DFT (r2SCAN) predicts that orthorhombic CuGa3P2Se2 [Fmm2, No. 42] has an average volume per atom of 21 A^3/atom.
DFT (r2SCAN) gives hexagonal tricopper silicide [P63/mmc, No. 194] a spectral bandwidth of optical hyperbolicity of 0.00 eV, a chroma of 8, a L* colour parameter of 76, a CIE a* of -7, a b* value of -4 and a minimum plasma frequency over polarization directions of 7.21 eV.